{"formula": "amorphous-phase SiO2", "case": "one HF molecule, in the ring of 10 Si and 10 O forming one cell's limiting constriction, whose centre lies 2.34 Å from the nearest atom of the undistorted network, shortest contact 1.68 Å for H···O", "xc": "transition-state theory on r2SCAN+rVV10", "remark": "not checked against measurements; a learned potential made the glass; uncertain by an order of magnitude or more; a real film may be far more permeable", "log10 of that cell's dilute-gas permeability in mol/(m s Pa) at 200 °C": -15.2, "log10 of that cell's dilute-gas permeability in mol/(m s Pa) at 400 °C": -15.1, "log10 of that cell's dilute-gas permeability in mol/(m s Pa) at 900 °C": -14.9}
{"formula": "amorphous-phase HfSiO4", "case": "one Ar atom, single-cell bottleneck in a ring containing 3 hafnium, 4 silicon and 7 oxygen atoms, center-to-nearest-atom distance 1.96 Å in the pristine glass, closest approach 2.47 Å between Ar and O", "xc": "transition-state theory on r2SCAN+rVV10", "remark": "not checked against measurements; a learned potential made the glass; bonds of the glass change; uncertain by an order of magnitude or more; a real film may be far more permeable", "log10 of that cell's dilute-gas permeability in mol/(m s Pa) at 25 °C": -48.8, "log10 of that cell's dilute-gas permeability in mol/(m s Pa) at 200 °C": -36.0, "log10 of that cell's dilute-gas permeability in mol/(m s Pa) at 400 °C": -29.5, "log10 of that cell's dilute-gas permeability in mol/(m s Pa) at 900 °C": -22.9}
{"formula": "amorphous-phase Ta2O5", "case": "one He atom, in the ring of 5 Ta and 5 O forming one cell's limiting constriction, whose centre lies 1.84 Å from the nearest atom of the undistorted network, shortest contact 2.37 Å for He···O", "xc": "transition-state theory on r2SCAN+rVV10", "remark": "not checked against measurements; a learned potential made the glass; uncertain by an order of magnitude or more; a real film may be far more permeable", "log10 of that cell's dilute-gas permeability in mol/(m s Pa) at 25 °C": -18.9, "log10 of that cell's dilute-gas permeability in mol/(m s Pa) at 200 °C": -16.8, "log10 of that cell's dilute-gas permeability in mol/(m s Pa) at 400 °C": -15.7}
{"formula": "amorphous SiCN:H dielectric whose H atomic fraction is 39% (represented by Si36N22C28H54)", "case": "one HF molecule", "xc": "transition-state theory on r2SCAN+rVV10", "remark": "not checked against measurements; the glass is a bond-switching model; may hold only below about 10^-1 Pa; for the intact gas, which may also react with the glass; uncertain by an order of magnitude or more; a real film may be far more permeable; in some cells a lower path may be missing, or the barrier is only a lower bound for its path, or the top is approximate, as no saddle converged, or what the saddle joins is unconfirmed", "decadic logarithm of the gas permeability coefficient in mol/(m s Pa), low-concentration limit, 25 °C, median of 5 model cells": -11.4}
{"formula": "non-crystalline SiC hydrogenated to 42 at.% H (cell formula Si40C44H60)", "case": "one Ne atom, diffusion bottleneck in one simulation cell, ring of 9 Si + 9 C, center 1.67 Å from the nearest unperturbed host atom, closest contact d(Ne–H) = 2.05 Å", "xc": "transition-state theory on r2SCAN+rVV10", "remark": "not checked against measurements; the glass is a bond-switching model; uncertain by an order of magnitude or more; a real film may be far more permeable", "log10 of that cell's dilute-gas permeability in mol/(m s Pa) at 25 °C": -29.4, "log10 of that cell's dilute-gas permeability in mol/(m s Pa) at 200 °C": -23.7, "log10 of that cell's dilute-gas permeability in mol/(m s Pa) at 400 °C": -20.7}
{"formula": "hydrogenated amorphous silicon nitride (SiN:H) with 20% H (modelled as Si44N62H26)", "case": "one HF molecule", "xc": "transition-state theory on r2SCAN+rVV10", "remark": "not checked against measurements; the glass is a bond-switching model; may hold only below about 10^-1 Pa; for the intact gas, which may also react with the glass; may be too low, as a cell with no path isn't counted; uncertain by an order of magnitude or more; a real film may be far more permeable; in some cells one of the path's saddles is unconfirmed, so the barrier may be too low", "decadic logarithm of the gas permeability coefficient in mol/(m s Pa), low-concentration limit, 25 °C, median of 3 model cells": -18.8}
{"formula": "organosilicate glass (SiCOH) with CH2 as a quarter of its bridges (modelled as Si32C16O48H32)", "case": "one H2O molecule, at one cell's bottleneck, in a ring of 9 Si, 1 C and 8 O atoms, centred 2.16 Å from the nearest atom of the undisturbed glass, closest contact H to O 1.68 Å", "xc": "transition-state theory on r2SCAN+rVV10", "remark": "not checked against measurements; the glass is a bond-switching model; uncertain by an order of magnitude or more; a real film may be far more permeable", "log10 of that cell's dilute-gas permeability in mol/(m s Pa) at 200 °C": -20.0, "log10 of that cell's dilute-gas permeability in mol/(m s Pa) at 400 °C": -18.7}
{"formula": "methyl-terminated OSG (SiCOH) with Me/Si = 1.0 (Si22C22O33H66 cell)", "case": "one CO molecule, in the limiting constriction of one cell, whose centre lies 1.76 Å from the nearest atom of the undistorted network, shortest contact 2.34 Å for O···H", "xc": "transition-state theory on r2SCAN+rVV10", "remark": "not checked against measurements; the glass is a bond-switching model; uncertain by an order of magnitude or more; a real film may be far more permeable", "log10 of that cell's dilute-gas permeability in mol/(m s Pa) at 25 °C": -18.3, "log10 of that cell's dilute-gas permeability in mol/(m s Pa) at 200 °C": -17.1, "log10 of that cell's dilute-gas permeability in mol/(m s Pa) at 400 °C": -16.4}
{"formula": "PSG with a 1:8 P:Si atomic ratio (modeled as Si32P4O74)", "case": "one CO2 molecule", "xc": "transition-state theory on r2SCAN on r2SCAN+rVV10 geometries", "remark": "not checked against measurements; the glass is a bond-switching model; uncertain by an order of magnitude or more; a real film may be far more permeable; in some cells what the saddle joins is unconfirmed, or the barrier is only a lower bound for its path", "decadic logarithm of the gas permeability coefficient in mol/(m s Pa), low-concentration limit, 200 °C, median of 5 model cells": -27.3, "decadic logarithm of the gas permeability coefficient in mol/(m s Pa), low-concentration limit, 400 °C, median of 5 model cells": -23.9, "decadic logarithm of the gas permeability coefficient in mol/(m s Pa), low-concentration limit, 900 °C, median of 5 model cells": -20.3}
{"formula": "porous carbon-doped oxide (SiCOH) with a methyl-to-silicon ratio of 2:3 (Si27C18O45H54 supercell)", "case": "one Cl2 molecule", "xc": "transition-state theory on r2SCAN+rVV10", "remark": "not checked against measurements; the glass is a bond-switching model; for the intact gas, which may also react with the glass; uncertain by an order of magnitude or more; a real film may be far more permeable; in some cells what the saddle joins is unconfirmed, or one of the path's saddles is unconfirmed, so the barrier may be too low, or the top is approximate, as no saddle converged, or a lower path may be missing, or the barrier is only a lower bound for its path", "decadic logarithm of the gas permeability coefficient in mol/(m s Pa), low-concentration limit, 200 °C, median of 5 model cells": -12.1, "decadic logarithm of the gas permeability coefficient in mol/(m s Pa), low-concentration limit, 400 °C, median of 5 model cells": -12.8}
{"formula": "amorphous Si40O40N18C10H14 cell representing SiOCN with 11 at.% H", "case": "one HCl molecule", "xc": "transition-state theory on rev-vdW-DF2 on r2SCAN+rVV10 geometries", "remark": "not checked against measurements; the glass is a bond-switching model; may hold only below about 10^3 Pa; for the intact gas, which may also react with the glass; uncertain by an order of magnitude or more; a real film may be far more permeable", "decadic logarithm of the gas permeability coefficient in mol/(m s Pa), low-concentration limit, 25 °C, median of 5 model cells": -35.9}
{"formula": "silicon oxycarbide (amorphous, 9 at% C, 0 at% H, model formula Si42C10O64)", "case": "one NH3 molecule, limiting constriction of one cell, 9 Si/2 C/7 O ring, centered 1.71 Å from the closest atom of the pristine network, d_min(N–Si) = 1.90 Å", "xc": "transition-state theory on r2SCAN+rVV10", "remark": "not checked against measurements; the glass is a bond-switching model; for the intact gas, which may also react with the glass; uncertain by an order of magnitude or more; a real film may be far more permeable", "log10 of that cell's dilute-gas permeability in mol/(m s Pa) at 200 °C": -21.9, "log10 of that cell's dilute-gas permeability in mol/(m s Pa) at 400 °C": -20.2, "log10 of that cell's dilute-gas permeability in mol/(m s Pa) at 900 °C": -18.5}
{"formula": "hydrogenated amorphous silicon carbonitride (SiCN:H) with 21% H (modelled as Si46N32C26H28)", "case": "one H2O molecule", "xc": "transition-state theory on PBE0-D3(BJ) on r2SCAN+rVV10 geometries", "remark": "not checked against measurements; the glass is a bond-switching model; may hold only below about 10^1 Pa; for the intact gas, which may also react with the glass; may be too low, as a cell with no path isn't counted; uncertain by an order of magnitude or more; a real film may be far more permeable; in some cells a lower path may be missing", "decadic logarithm of the gas permeability coefficient in mol/(m s Pa), low-concentration limit, 25 °C, median of 4 model cells": -31.7}
{"formula": "OH-containing amorphous SiO2 (OH/Si molar ratio 1/6, cell composition Si36O75H6)", "case": "one Xe atom, diffusion bottleneck in one simulation cell, ring of 9 Si + 9 O, center 0.57 Å from the nearest unperturbed host atom, closest contact d(Xe–H) = 2.67 Å", "xc": "transition-state theory on r2SCAN+rVV10", "remark": "not checked against measurements; the glass is a bond-switching model; uncertain by an order of magnitude or more; a real film may be far more permeable", "log10 of that cell's dilute-gas permeability in mol/(m s Pa) at 25 °C": -65.1, "log10 of that cell's dilute-gas permeability in mol/(m s Pa) at 200 °C": -46.4, "log10 of that cell's dilute-gas permeability in mol/(m s Pa) at 400 °C": -37.0}
{"formula": "amorphous-phase Nb2O5", "case": "one H2 molecule", "xc": "transition-state theory on r2SCAN+rVV10", "remark": "not checked against measurements; a learned potential made the glass; uncertain by an order of magnitude or more; a real film may be far more permeable", "decadic logarithm of the gas permeability coefficient in mol/(m s Pa), low-concentration limit, 25 °C, median of 5 model cells": -26.7, "decadic logarithm of the gas permeability coefficient in mol/(m s Pa), low-concentration limit, 200 °C, median of 5 model cells": -21.7, "decadic logarithm of the gas permeability coefficient in mol/(m s Pa), low-concentration limit, 400 °C, median of 5 model cells": -19.1}
{"formula": "organosilicate glass (SiCOH) with one methyl group to three Si (modelled as Si30C10O55H30)", "case": "one HF molecule", "xc": "transition-state theory on rev-vdW-DF2 on r2SCAN+rVV10 geometries", "remark": "not checked against measurements; the glass is a bond-switching model; may hold only below about 10^3 Pa; uncertain by an order of magnitude or more; a real film may be far more permeable; in some cells a lower path may be missing, or the gas only turns or shifts at the saddle", "decadic logarithm of the gas permeability coefficient in mol/(m s Pa), low-concentration limit, 25 °C, median of 5 model cells": -12.4}
{"formula": "H12Si108 model of a-Si:H with 10% H", "case": "one NH3 molecule", "xc": "transition-state theory on PBE0-D3(BJ) on r2SCAN+rVV10 geometries", "remark": "not checked against measurements; a learned potential made the glass; may hold only below about 10^-5 Pa; for the intact gas, which may also react with the glass; uncertain by an order of magnitude or more; a real film may be far more permeable; in some cells the gas only turns or shifts at the saddle, or the barrier is only a lower bound for its path, or a lower path may be missing, or the top is approximate, as no saddle converged, or what the saddle joins is unconfirmed, or another electronic state may be lower", "decadic logarithm of the gas permeability coefficient in mol/(m s Pa), low-concentration limit, 25 °C, median of 5 model cells": -59.9}
{"formula": "fluorine-doped silicate glass (SiOF) with 7 at% F (Si36F8O68 supercell)", "case": "one Kr atom", "xc": "transition-state theory on PBE0-D3(BJ) on r2SCAN+rVV10 geometries", "remark": "not checked against measurements; the glass is a bond-switching model; may hold only below about 10^5 Pa; uncertain by an order of magnitude or more; a real film may be far more permeable", "decadic logarithm of the gas permeability coefficient in mol/(m s Pa), low-concentration limit, 25 °C, median of 5 model cells": -31.8}
{"formula": "BPSG dielectric containing three boron and two phosphorus atoms per 14 silicon atoms (represented by Si28B6P4O75)", "case": "one NH3 molecule, at the bottleneck in one glass model, encircled by 8 Si, 1 B, 2 P and 11 O atoms, centred 2.25 Å from the closest atom of the undistorted host, tightest contact 2.10 Å from guest H to host O", "xc": "transition-state theory on r2SCAN+rVV10", "remark": "not checked against measurements; the glass is a bond-switching model; the barrier is only a lower bound for its path; a lower path may be missing; uncertain by an order of magnitude or more; a real film may be far more permeable", "log10 of that cell's dilute-gas permeability in mol/(m s Pa) at 200 °C": -16.4, "log10 of that cell's dilute-gas permeability in mol/(m s Pa) at 400 °C": -15.8, "log10 of that cell's dilute-gas permeability in mol/(m s Pa) at 900 °C": -15.0}
{"formula": "amorphous-phase Si2N2O", "case": "one Ne atom", "xc": "transition-state theory on PBE0-D3(BJ) on r2SCAN+rVV10 geometries", "remark": "not checked against measurements; a learned potential made the glass; uncertain by an order of magnitude or more; a real film may be far more permeable", "decadic logarithm of the gas permeability coefficient in mol/(m s Pa), low-concentration limit, 25 °C, median of 5 model cells": -46.9, "decadic logarithm of the gas permeability coefficient in mol/(m s Pa), low-concentration limit, 200 °C, median of 5 model cells": -34.8, "decadic logarithm of the gas permeability coefficient in mol/(m s Pa), low-concentration limit, 400 °C, median of 5 model cells": -28.6, "decadic logarithm of the gas permeability coefficient in mol/(m s Pa), low-concentration limit, 900 °C, median of 5 model cells": -22.4}
{"formula": "amorphous SiBCN with 8% H (modelled as Si28B24N54C8H10)", "case": "one NH3 molecule, at one cell's bottleneck, in a ring of 6 Si, 3 B, 2 C and 7 N atoms, centred 1.44 Å from the nearest atom of the undisturbed glass, closest contact N to H 1.99 Å", "xc": "transition-state theory on r2SCAN+rVV10", "remark": "not checked against measurements; the glass is a bond-switching model; for the intact gas, which may also react with the glass; uncertain by an order of magnitude or more; a real film may be far more permeable", "log10 of that cell's dilute-gas permeability in mol/(m s Pa) at 200 °C": -23.0, "log10 of that cell's dilute-gas permeability in mol/(m s Pa) at 400 °C": -20.8}
{"formula": "amorphous C96H54 (a-C:H, [H] = 36 at.%)", "case": "one CO2 molecule", "xc": "transition-state theory on r2SCAN+rVV10", "remark": "not checked against measurements; the glass is a bond-switching model; may hold only below about 10^4 Pa; for the intact gas, which may also react with the glass; uncertain by an order of magnitude or more; a real film may be far more permeable", "decadic logarithm of the gas permeability coefficient in mol/(m s Pa), low-concentration limit, 25 °C, median of 5 model cells": -48.0}